Computed values

r2SCAN+D3(BJ) run on Ag2MgS4Si (I-42m) (remark: without LO-TO splitting) finished: top optical phonon = 513 cm-1
EAM (force field) run on FePt2Ni (P4/mmm), -0.75% uniaxial strain along [001] (remark: without LO-TO splitting) finished: top optical phonon = 241 cm-1
HSE12 run on Sc2N (scandium nitride) (P63mc) (remark: without LO-TO splitting) finished: top optical phonon = 466 cm-1
MACE-MPA-0 (machine-learned potential) run on Hf3NbN4 (hafnium niobium nitride) (P-6m2) (remark: without LO-TO splitting) finished: top optical phonon = 608 cm-1
optB88-vdW run on MgLaAl2 (P4/mmm) (remark: without LO-TO splitting) finished: top optical phonon = 225 cm-1
hybrid DFT (HSE06) run on C15 Cr2Zr (Fd-3m) (remark: without LO-TO splitting) finished: top optical phonon = 323 cm-1
DFT (PBEsol) run on delta1-MoN (remark: without LO-TO splitting) finished: top optical phonon = 512 cm-1
PET-OMat-S (machine-learned potential) run on Ta2IrCo3 intermetallic (R-3m) (remark: without LO-TO splitting) finished: top optical phonon = 350 cm-1
PET-OMat-S (machine-learned potential) run on NiCu2Al intermetallic (P4/mmm) (remark: without LO-TO splitting) finished: top optical phonon = 307 cm-1
HSE12s run on In2Te5 (I4/m) (remark: without LO-TO splitting) finished: top optical phonon = 196 cm-1
SevenNet-l3i5 (machine-learned potential) run on Ni6InSb (nickel indium antimonide) (P-6m2) (remark: without LO-TO splitting) finished: top optical phonon = 255 cm-1
hybrid DFT (HSE06) run on ordered K0.5Na0.5AgC2N2 (P2/m), P = 6 GPa (remark: without LO-TO splitting) finished: top optical phonon = 2269 cm-1
HSE12 run on ordered Y2In0.5Al0.5 (P-6m2), at the lattice parameters of Sc4InAl (remark: without LO-TO splitting) finished: top optical phonon = 321 cm-1
DFT (r2SCAN) run on Sr2HfPtO6 (C2/m), -1.5% biaxial strain in the (001) plane (remark: without LO-TO splitting) finished: top optical phonon = 829 cm-1
PET-OMat-S (machine-learned potential) run on chalcopyrite CuBSe2 (I-42d), -4.5% biaxial strain in the (100) plane, other dimensions held (remark: without LO-TO splitting) finished: top optical phonon = 636 cm-1
DFT (r2SCAN) run on Ge3Si3C2 (Pmm2), at 4.5 GPa (remark: without LO-TO splitting) finished: top optical phonon = 656 cm-1